Simulation summary

Within LDA, trigonal TaWS₃Se [P3m1] (remark: doubtful: it includes the strain energy of another functional's geometry) is found to have an E_form of -1.0 eV atom⁻¹.

Within PBE+D3(BJ), trigonal ordered In₀.₇₅Ga₀.₂₅Se₀.₅S₀.₅ [P3m1] (biaxially strained by -1.2% in the (0001) plane) is found to have a strain perpendicular to the (0001) plane of 0.733 %.